a-HfO$_{2}$ (6.7 OH/nm²), reaction [C6H4FN]H* + Hf(NMe2)4 → [C6H4FN]Hf(NMe2)3* + HNMe2 (Hf(NMe2)4 = tetrakis(dimethylamido)hafnium) at a full inhibitor layer of FC6H4NH2 (bound by FC6H4NH2 + OH* → C6H5NF* + H2O; 3.3 per nm²), less one molecule per cell,, 1.19 nm² supercell, gas pressure 10 Pa
functional: transition-state theory on HSE06-D3(BJ)//r2SCAN+rVV10
remark: not checked against measurements; one patch of a glass that a learned potential made; with estimated vibrations
log10 of the surface reaction rate constant relative to the adsorbed state, k in s⁻¹, T = 250 °C: -0.6